Q: What does HSE06 give for a $\mathrm{N_{O}}$-$\mathrm{Ga_{Zr}}$ pair in m-zirconia (charge +3, spin 1/2, on the O site with 3 Zr at a mean 2.09 Å, about C1 symmetry, nucleus: Zr with 6 O at 2.00 to 2.29 Å and 1 N at 2.79 Å, 2.79 Å from the atom with the most spin) (remark: the isotropic part is numerically unsure by about 3 MHz; the isotropic part lacks core polarization)?
A: The principal ⁹¹Zr hyperfine value (smallest in size) is 2.69 MHz, the principal ⁹¹Zr hyperfine value (middle in size) is 8.44 MHz and the principal ⁹¹Zr hyperfine value (largest in size) is 9.64 MHz.